{"formula": "TcO₃", "sg": "#221", "xc": "PBE", "remark": "doubtful", "average nearest-neighbor distance [Å]": 1.877}
{"formula": "Sr₃ZrTi₂O₉", "sg": "#164", "case": "sheared by +2.25% between the [112̄0] and [0001] axes", "xc": "PBEsol", "average nearest-neighbor distance [Å]": 2.109, "shortest Zr–X distance (X in the first shell) [Å]": 2.038, "longest Zr–X distance (X = first-shell neighbor) [Å]": 2.068}
{"formula": "NaAlBr4", "sg": "Cmmm", "case": "on the lattice of CuAlBr4", "xc": "PBE+D3(BJ)", "average nearest-neighbor distance [Å]": 2.461, "mean bond length between the Na site and its 4 nearest neighbours [Å]": 2.610}
{"formula": "TaWS4", "case": "sheet, +1.5% uniaxial strain in its plane, at right angles to a shortest lattice vector, other dimensions held", "xc": "PBEsol", "average nearest-neighbor distance [Å]": 2.419, "z_max − z_min of the atomic positions [Å]": 3.105, "shortest Ta–X distance (X in the first shell) [Å]": 2.438, "longest Ta–X distance (X = first-shell neighbor) [Å]": 2.469}
{"formula": "CeAsO4", "sg": "I41/a", "case": "on the lattice of SmAsO4", "xc": "PBEsol", "average nearest-neighbor distance [Å]": 1.836, "mean bond length between the Ce site and its 8 nearest neighbours [Å]": 2.410}
{"formula": "PdAu3", "sg": "Pm-3m", "case": "on the lattice of NiAu3", "xc": "PBEsol", "average nearest-neighbor distance [Å]": 2.807, "mean bond length between the Pd site and its 12 nearest neighbours [Å]": 2.807}
{"formula": "ScPS2Te2", "sg": "C2", "case": "on the lattice of AlPS2Te2", "xc": "PBE+D3(BJ)", "average nearest-neighbor distance [Å]": 2.275, "mean bond length between the Sc site and its 2 nearest neighbours [Å]": 2.451}
{"formula": "Pb₃HfZr₂O₉", "sg": "#156", "case": "+3% equibiaxial strain in (0001), other strain components zero", "xc": "PBEsol", "average nearest-neighbor distance [Å]": 2.128, "shortest Hf–X distance (X in the first shell) [Å]": 2.046, "longest Hf–X distance (X = first-shell neighbor) [Å]": 2.197}
{"formula": "CaNiSi₂O₆ clinopyroxene", "case": "ε = +2% along [001], all other strain components zero", "xc": "PBE", "average nearest-neighbor distance [Å]": 1.749, "shortest Si–X distance (X in the first shell) [Å]": 1.610, "longest Si–X distance (X = first-shell neighbor) [Å]": 1.706}
{"formula": "SnSi₃", "sg": "#156", "case": "in the unit cell of GeSi₃", "xc": "PBEsol", "average nearest-neighbor distance [Å]": 2.329, "mean bond length between the Sn site and its 4 nearest neighbours [Å]": 2.455}
{"formula": "Cd₂HgZnS₄", "sg": "#156", "case": "in the unit cell of Cd₂HgZnSe₄", "xc": "r²SCAN", "average nearest-neighbor distance [Å]": 2.574, "mean bond length between the S site and its 4 nearest neighbours [Å]": 2.616}
{"formula": "SnSi7", "sg": "R3", "case": "on the lattice of GeSi7", "xc": "PBEsol", "average nearest-neighbor distance [Å]": 2.353, "mean bond length between the Sn site and its 4 nearest neighbours [Å]": 2.577}
{"formula": "Hf₃ZrO₈", "sg": "#38", "case": "sheared by +2.25% between the [010] and [100] axes", "xc": "PBE", "average nearest-neighbor distance [Å]": 2.066, "shortest O–X distance (X in the first shell) [Å]": 2.061, "longest O–X distance (X = first-shell neighbor) [Å]": 2.079}
{"formula": "ReSSe", "case": "two-dimensional structure, in the unit cell of WSSe", "xc": "r²SCAN", "average nearest-neighbor distance [Å]": 2.428, "z_max − z_min of the atomic positions [Å]": 3.171, "mean bond length between the Re site and its 6 nearest neighbours [Å]": 2.458}
{"formula": "strontiofluorite (SrF₂)", "case": "+2% equibiaxial strain in (110), other strain components zero", "xc": "PBEsol", "average nearest-neighbor distance [Å]": 2.519, "shortest F–X distance (X in the first shell) [Å]": 2.519, "longest F–X distance (X = first-shell neighbor) [Å]": 2.542}
{"formula": "W₃CrO₁₂", "sg": "#25", "case": "in the unit cell of W₃MoO₁₂", "xc": "PBEsol", "remark": "doubtful", "average nearest-neighbor distance [Å]": 1.790, "mean bond length between the Cr site and its 5 nearest neighbours [Å]": 1.770}
{"formula": "Sc₃Ga₂N₅", "sg": "#166", "case": "in the unit cell of Sc₃In₂N₅", "xc": "PBEsol", "average nearest-neighbor distance [Å]": 2.264, "mean bond length between the Ga site and its 6 nearest neighbours [Å]": 2.244}
{"formula": "Ga₃P₂As", "sg": "#156", "case": "+1.6% equibiaxial strain in (0001), other strain components zero", "xc": "PBEsol", "average nearest-neighbor distance [Å]": 2.386, "shortest P–X distance (X in the first shell) [Å]": 2.364, "longest P–X distance (X = first-shell neighbor) [Å]": 2.406}
{"formula": "ZrWC2", "sg": "P-6m2", "case": "+2.4% biaxial strain in the (0001) plane, other dimensions held", "xc": "PBEsol", "average nearest-neighbor distance [Å]": 2.262, "shortest Zr–X distance (X in the first shell) [Å]": 2.392, "longest Zr–X distance (X = first-shell neighbor) [Å]": 2.392}
{"formula": "TaNbAsP", "sg": "#44", "case": "-3.6% equibiaxial strain in (010), other strain components zero", "xc": "PBEsol", "average nearest-neighbor distance [Å]": 2.477, "shortest P–X distance (X in the first shell) [Å]": 2.445, "longest P–X distance (X = first-shell neighbor) [Å]": 2.491}
{"formula": "In₂AlAs₃", "sg": "#156", "case": "in the unit cell of In₂AlSb₃", "xc": "PBE", "average nearest-neighbor distance [Å]": 2.764, "mean bond length between the As site and its 4 nearest neighbours [Å]": 2.816}
{"formula": "Ag₅AuSn₂", "sg": "#25", "case": "in the unit cell of Ag₅CuSn₂", "xc": "PBE", "average nearest-neighbor distance [Å]": 2.940, "mean bond length between the Au site and its 12 nearest neighbours [Å]": 2.981}
{"formula": "CsLuC₂O₆", "sg": "#15", "case": "ε = +2% along [100], all other strain components zero", "xc": "r²SCAN", "average nearest-neighbor distance [Å]": 1.550, "shortest O–X distance (X in the first shell) [Å]": 1.288, "longest O–X distance (X = first-shell neighbor) [Å]": 1.292}
{"formula": "Ga₂AlAs₃", "sg": "#156", "case": "+3% equibiaxial strain in (0001), other strain components zero", "xc": "PBEsol", "average nearest-neighbor distance [Å]": 2.489, "shortest Al–X distance (X in the first shell) [Å]": 2.485, "longest Al–X distance (X = first-shell neighbor) [Å]": 2.517}
{"formula": "VSi₂", "sg": "#181", "case": "in the unit cell of NbSi₂", "xc": "r²SCAN", "average nearest-neighbor distance [Å]": 2.581, "mean bond length between the V site and its 10 nearest neighbours [Å]": 2.703}
{"formula": "NiSBr", "case": "sheet", "xc": "LDA", "average nearest-neighbor distance [Å]": 2.259, "z_max − z_min of the atomic positions [Å]": 5.286, "lattice parameter a [Å]": 3.313, "b-axis length [Å]": 4.528, "mean bond length between the Ni site and its 6 nearest neighbours [Å]": 2.293}
{"formula": "VSn4S9Se", "sg": "P3m1", "case": "+2.4% biaxial strain in the (0001) plane, other dimensions held", "xc": "PBE+D3(BJ)", "average nearest-neighbor distance [Å]": 2.569, "shortest V–X distance (X in the first shell) [Å]": 2.417, "longest V–X distance (X = first-shell neighbor) [Å]": 2.597}
{"formula": "α-Si₃N₄", "case": "-2.4% equibiaxial strain in (101̄0), other strain components zero", "xc": "PBE", "average nearest-neighbor distance [Å]": 1.713, "shortest Si–X distance (X in the first shell) [Å]": 1.703, "longest Si–X distance (X = first-shell neighbor) [Å]": 1.736}
{"formula": "Al₃As₂Sb", "sg": "#44", "case": "ε = +2% along [010], all other strain components zero", "xc": "PBEsol", "average nearest-neighbor distance [Å]": 2.512, "shortest As–X distance (X in the first shell) [Å]": 2.486, "longest As–X distance (X = first-shell neighbor) [Å]": 2.497}
{"formula": "CdHg2Te3", "sg": "Imm2", "case": "-3% biaxial strain in the (010) plane, other dimensions held", "xc": "PBEsol", "average nearest-neighbor distance [Å]": 2.760, "shortest Te–X distance (X in the first shell) [Å]": 2.754, "longest Te–X distance (X = first-shell neighbor) [Å]": 2.769}
{"formula": "LaH₂", "sg": "#225", "case": "in the unit cell of LuH₂", "xc": "r²SCAN", "average nearest-neighbor distance [Å]": 2.167, "mean bond length between the La site and its 8 nearest neighbours [Å]": 2.167}
{"formula": "SiO₂", "sg": "#46", "case": "-3.6% equibiaxial strain in (001), other strain components zero", "xc": "PBEsol", "average nearest-neighbor distance [Å]": 1.611, "shortest O–X distance (X in the first shell) [Å]": 1.602, "longest O–X distance (X = first-shell neighbor) [Å]": 1.626}